DFT results

Formula; Functional; Remark; Site-to-site jump frequency per path along the easiest direction at 25 °C [s⁻¹]; Site-to-site jump frequency per path along the easiest direction at 100 °C [s⁻¹]; Site-to-site jump frequency per path along the easiest direction at 250 °C [s⁻¹]; Site-to-site jump frequency per path along the easiest direction at 400 °C [s⁻¹]
single Al adatom on Al(111) with 25% of the surface-layer atoms replaced by Cu; transition-state theory on PBEsol with r2SCAN+rVV10's prefactor; "not checked against measurements; the added element's arrangement is assumed"; 0.13; 74; 100000; 5.8e+06
single Ir atom adsorbed on Pt(111) at a biaxial strain of −3%; transition-state theory on r2SCAN+rVV10; not checked against measurements; 1.3e+09; 5.2e+09; 2.5e+10; 6.1e+10